DFT results

A H interstitial defect in zircon-type ZrSiO$_4$ (lowest formation energy configuration for each q) was studied in DFT-HSE06 (remark: not checked against measurements), where its E$_f$(strained) − E$_f$(unstrained) for q = -1 at E$_F$ = E$_{VBM}$, hydrostatic ΔV/V$_0$ = -1.5% equals 58 meV, its E$_f$(strained) − E$_f$(unstrained) for q = -1 at E$_F$ = E$_{VBM}$, hydrostatic ΔV/V$_0$ = +1.5% equals -61 meV, its formation energy at -2% (001) biaxial strain relative to the unstrained crystal, charge state -1, Fermi level at the valence band maximum equals -44 meV, its formation energy at +2% (001) biaxial strain relative to the unstrained crystal, charge state -1, Fermi level at the valence band maximum equals 29 meV, its E$_{form}$(ε = -1%) − E$_{form}$(ε = 0), uniaxial σ ∥ [100], q = -1, E$_F$ = E$_V$, lowest-energy orientation equals -32 meV and its E$_{form}$(ε = +1%) − E$_{form}$(ε = 0), uniaxial σ ∥ [100], q = -1, E$_F$ = E$_V$, lowest-energy orientation equals -12 meV.
The complex formed by substitutional Zn and substitutional N in c-Si (lowest formation energy configuration for each q) was studied in DFT-HSE06, where its E$_f$(strained) − E$_f$(unstrained) for q = -1 at E$_F$ = E$_{VBM}$, hydrostatic ΔV/V$_0$ = -1.5% equals -199 meV, its E$_f$(strained) − E$_f$(unstrained) for q = -1 at E$_F$ = E$_{VBM}$, hydrostatic ΔV/V$_0$ = +1.5% equals 168 meV, its ΔE$_f$ at -2% biaxial strain in the (001) plane, lowest-energy defect orientation, q = -1, E$_F$ = E$_{VBM}$ equals -464 meV, its ΔE$_f$ at +2% biaxial strain in the (001) plane, lowest-energy defect orientation, q = -1, E$_F$ = E$_{VBM}$ equals 84 meV, its E$_{form}$(ε = -1%) − E$_{form}$(ε = 0), uniaxial σ ∥ [110], q = -1, E$_F$ = E$_V$, lowest-energy orientation equals -168 meV and its E$_{form}$(ε = +1%) − E$_{form}$(ε = 0), uniaxial σ ∥ [110], q = -1, E$_F$ = E$_V$, lowest-energy orientation equals 1 meV.
Vanadium (V, which isn't a vacancy) on C's site in C (space group Fd-3m) (in its lowest form at each charge) was studied in DFT-HSE06, where its formation energy relative to the unstrained crystal at -1.5% hydrostatic volume strain, defect charge 0 equals 480 meV, its formation energy relative to the unstrained crystal at +1.5% hydrostatic volume strain, defect charge 0 equals -470 meV, its E$_f$(ε) − E$_f$(0) for charge state q = 0, biaxial strain ε = -2% in the (001) plane, most favorable orientation equals 959 meV, its E$_f$(ε) − E$_f$(0) for charge state q = 0, biaxial strain ε = +2% in the (001) plane, most favorable orientation equals -1194 meV, its formation enthalpy change of the defect in charge state 0 with uniaxial loading along [110] to -1% strain, preferred orientation equals 228 meV and its formation enthalpy change of the defect in charge state 0 with uniaxial loading along [110] to +1% strain, preferred orientation equals -298 meV.
Within DFT-PBEsol, substitutional Cd in 3C-Ag (remark: this method missed its lab check) is found to have a change in defect formation energy at -1.5% volumetric strain under hydrostatic deformation of 31 meV, a change in defect formation energy at +1.5% volumetric strain under hydrostatic deformation of -29 meV, a ΔE$_f$ at -2% biaxial strain in the (111) plane of 37 meV, a ΔE$_f$ at +2% biaxial strain in the (111) plane of -48 meV, a ΔE$_f$ at -1% strain under uniaxial stress along [100] of 3 meV and a ΔE$_f$ at +1% strain under uniaxial stress along [100] of -4 meV.
Within DFT-HSE06, P on Ge's site next to P on Ge's site in diamond-cubic Ge (space group Fd-3m) (in its lowest form at each charge) is found to have a formation energy relative to the unstrained crystal at -1.5% hydrostatic volume strain, defect charge 0 of -13 meV, a formation energy relative to the unstrained crystal at +1.5% hydrostatic volume strain, defect charge 0 of 10 meV, an E$_f$(ε) − E$_f$(0) for charge state q = 0, biaxial strain ε = -2% in the (001) plane, most favorable orientation of -70 meV, an E$_f$(ε) − E$_f$(0) for charge state q = 0, biaxial strain ε = +2% in the (001) plane, most favorable orientation of -20 meV, a formation enthalpy change of the defect in charge state 0 with uniaxial loading along [110] to -1% strain, preferred orientation of -73 meV and a formation enthalpy change of the defect in charge state 0 with uniaxial loading along [110] to +1% strain, preferred orientation of -71 meV.
S at the Co position in B20 CoSi was studied in DFT-PBEsol (remark: not checked against measurements), where its change in defect formation energy at -1.5% volumetric strain under hydrostatic deformation equals 204 meV, its change in defect formation energy at +1.5% volumetric strain under hydrostatic deformation equals -202 meV, its change in defect formation energy at -2% biaxial strain in the (001) plane, most favorable orientation equals 274 meV, its change in defect formation energy at +2% biaxial strain in the (001) plane, most favorable orientation equals -412 meV, its change in defect formation energy at -1% strain under uniaxial stress along [100], most favorable orientation equals 34 meV and its change in defect formation energy at +1% strain under uniaxial stress along [100], most favorable orientation equals -71 meV.
Ni on B's site in BN (space group F-43m) (in its lowest form at each charge) was studied in DFT-HSE06 (remark: not checked against measurements), where its E$_f$(strained) − E$_f$(unstrained) for q = +1 at E$_F$ = E$_{VBM}$, hydrostatic ΔV/V$_0$ = -1.5% equals 307 meV, its E$_f$(strained) − E$_f$(unstrained) for q = +1 at E$_F$ = E$_{VBM}$, hydrostatic ΔV/V$_0$ = +1.5% equals -299 meV, its ΔE$_f$ at -2% biaxial strain in the (001) plane, lowest-energy defect orientation, q = +1, E$_F$ = E$_{VBM}$ equals 653 meV, its ΔE$_f$ at +2% biaxial strain in the (001) plane, lowest-energy defect orientation, q = +1, E$_F$ = E$_{VBM}$ equals -590 meV, its E$_{form}$(ε = -1%) − E$_{form}$(ε = 0), uniaxial σ ∥ [110], q = +1, E$_F$ = E$_V$, lowest-energy orientation equals 152 meV and its E$_{form}$(ε = +1%) − E$_{form}$(ε = 0), uniaxial σ ∥ [110], q = +1, E$_F$ = E$_V$, lowest-energy orientation equals -144 meV.
Within DFT-PBEsol, Y at the Ta position in θ-TaN (remark: not checked against measurements) is found to have a change in defect formation energy at -1.5% volumetric strain under hydrostatic deformation of 185 meV, a change in defect formation energy at +1.5% volumetric strain under hydrostatic deformation of -187 meV, a ΔE$_f$ at -2% biaxial strain in the (001) plane of 466 meV, a ΔE$_f$ at +2% biaxial strain in the (001) plane of -485 meV, a ΔE$_f$ at -1% strain under uniaxial stress along [100] of 82 meV and a ΔE$_f$ at +1% strain under uniaxial stress along [100] of -86 meV.
Be on Ru's site in B2 RuAl (space group Pm-3m) was studied in DFT-PBEsol (remark: not checked against measurements), where its change in defect formation energy at -1.5% volumetric strain under hydrostatic deformation equals -34 meV, its change in defect formation energy at +1.5% volumetric strain under hydrostatic deformation equals 26 meV, its ΔE$_f$ at -2% biaxial strain in the (001) plane equals -88 meV, its ΔE$_f$ at +2% biaxial strain in the (001) plane equals 2 meV, its ΔE$_f$ at -1% strain under uniaxial stress along [100] equals -12 meV and its ΔE$_f$ at +1% strain under uniaxial stress along [100] equals 3 meV.
Within DFT-PBEsol, P at the Al position in khatyrkite (CuAl$_2$) (remark: not checked against measurements) is found to have a change in defect formation energy at -1.5% volumetric strain under hydrostatic deformation of -24 meV, a change in defect formation energy at +1.5% volumetric strain under hydrostatic deformation of 24 meV, a ΔE$_f$ at -2% biaxial strain in the (001) plane of -110 meV, a ΔE$_f$ at +2% biaxial strain in the (001) plane of 126 meV, a ΔE$_f$ at -1% strain under uniaxial stress along [100] of -19 meV and a ΔE$_f$ at +1% strain under uniaxial stress along [100] of 24 meV.
The complex formed by an O vacancy and F at the O position in α-quartz SiO$_2$ (lowest formation energy configuration for each q) was studied in DFT-HSE06 (remark: not checked against measurements), where its E$_f$(strained) − E$_f$(unstrained) for q = +1 at E$_F$ = E$_{VBM}$, hydrostatic ΔV/V$_0$ = -1.5% equals -51 meV, its E$_f$(strained) − E$_f$(unstrained) for q = +1 at E$_F$ = E$_{VBM}$, hydrostatic ΔV/V$_0$ = +1.5% equals 56 meV, its formation energy at -2% (001) biaxial strain relative to the unstrained crystal, charge state +1, Fermi level at the valence band maximum equals -134 meV, its formation energy at +2% (001) biaxial strain relative to the unstrained crystal, charge state +1, Fermi level at the valence band maximum equals 170 meV, its E$_{form}$(ε = -1%) − E$_{form}$(ε = 0), uniaxial σ ∥ [100], q = +1, E$_F$ = E$_V$, lowest-energy orientation equals -68 meV and its E$_{form}$(ε = +1%) − E$_{form}$(ε = 0), uniaxial σ ∥ [100], q = +1, E$_F$ = E$_V$, lowest-energy orientation equals 18 meV.
Within DFT-PBEsol, Cr at the Ta position in B1 TaC (remark: not checked against measurements) is found to have a change in defect formation energy at -1.5% volumetric strain under hydrostatic deformation of -118 meV, a change in defect formation energy at +1.5% volumetric strain under hydrostatic deformation of 107 meV, a ΔE$_f$ at -2% biaxial strain in the (001) plane of -312 meV, a ΔE$_f$ at +2% biaxial strain in the (001) plane of 203 meV, a ΔE$_f$ at -1% strain under uniaxial stress along [100] of -60 meV and a ΔE$_f$ at +1% strain under uniaxial stress along [100] of 47 meV.
Within DFT-HSE06, Ti on Mg's site in MgO (space group Fm-3m) (in its lowest form at each charge) (remark: the supercell may bias an open shell's anisotropy; not checked against measurements) is found to have an E$_f$(strained) − E$_f$(unstrained) for q = +1 at E$_F$ = E$_{VBM}$, hydrostatic ΔV/V$_0$ = -1.5% of 34 meV, an E$_f$(strained) − E$_f$(unstrained) for q = +1 at E$_F$ = E$_{VBM}$, hydrostatic ΔV/V$_0$ = +1.5% of -31 meV, a ΔE$_f$ at -2% biaxial strain in the (001) plane, lowest-energy defect orientation, q = +1, E$_F$ = E$_{VBM}$ of 102 meV, a ΔE$_f$ at +2% biaxial strain in the (001) plane, lowest-energy defect orientation, q = +1, E$_F$ = E$_{VBM}$ of -62 meV, an E$_{form}$(ε = -1%) − E$_{form}$(ε = 0), uniaxial σ ∥ [110], q = +1, E$_F$ = E$_V$, lowest-energy orientation of 42 meV and an E$_{form}$(ε = +1%) − E$_{form}$(ε = 0), uniaxial σ ∥ [110], q = +1, E$_F$ = E$_V$, lowest-energy orientation of 22 meV.
Within DFT-HSE06, the complex formed by a H interstitial defect and an O vacancy in monoclinic ZrO$_2$ (lowest formation energy configuration for each q) (remark: the supercell may bias an open shell's anisotropy; not checked against measurements) is found to have an E$_f$(strained) − E$_f$(unstrained) for q = -2 at E$_F$ = E$_{VBM}$, hydrostatic ΔV/V$_0$ = -1.5% of 57 meV, an E$_f$(strained) − E$_f$(unstrained) for q = -2 at E$_F$ = E$_{VBM}$, hydrostatic ΔV/V$_0$ = +1.5% of -20 meV, a formation energy at -2% (001) biaxial strain relative to the unstrained crystal, charge state -2, Fermi level at the valence band maximum of 416 meV, a formation energy at +2% (001) biaxial strain relative to the unstrained crystal, charge state -2, Fermi level at the valence band maximum of -315 meV, a strain-induced shift in formation energy for charge state q = -2 with E$_F$ at the valence band maximum, uniaxial stress along [100], ε = -1% of 101 meV and a strain-induced shift in formation energy for charge state q = -2 with E$_F$ at the valence band maximum, uniaxial stress along [100], ε = +1% of -96 meV.
An Al vacancy in face-centered cubic Al was studied in DFT-PBEsol (remark: this method missed its lab check), where its change in defect formation energy at -1.5% volumetric strain under hydrostatic deformation equals -42 meV, its change in defect formation energy at +1.5% volumetric strain under hydrostatic deformation equals 39 meV, its ΔE$_f$ at -2% biaxial strain in the (111) plane equals -58 meV, its ΔE$_f$ at +2% biaxial strain in the (111) plane equals 60 meV, its ΔE$_f$ at -1% strain under uniaxial stress along [100] equals -6 meV and its ΔE$_f$ at +1% strain under uniaxial stress along [100] equals 11 meV.
Within DFT-HSE06, the complex formed by a F interstitial defect and N at the O position in InGaZnO$_4$ (space group P2/m) (cation-ordered phase, lowest-total-energy configuration at each defect charge) (remark: the pair may not be bound; the supercell may bias an open shell's anisotropy; not checked against measurements) is found to have an E$_f$(strained) − E$_f$(unstrained) for q = -1 at E$_F$ = E$_{VBM}$, hydrostatic ΔV/V$_0$ = -1.5% of 137 meV, an E$_f$(strained) − E$_f$(unstrained) for q = -1 at E$_F$ = E$_{VBM}$, hydrostatic ΔV/V$_0$ = +1.5% of -140 meV, a formation energy at -2% (001) biaxial strain relative to the unstrained crystal, charge state -1, Fermi level at the valence band maximum of 372 meV, a formation energy at +2% (001) biaxial strain relative to the unstrained crystal, charge state -1, Fermi level at the valence band maximum of -370 meV, a strain-induced shift in formation energy for charge state q = -1 with E$_F$ at the valence band maximum, uniaxial stress along [100], ε = -1% of 38 meV and a strain-induced shift in formation energy for charge state q = -1 with E$_F$ at the valence band maximum, uniaxial stress along [100], ε = +1% of -34 meV.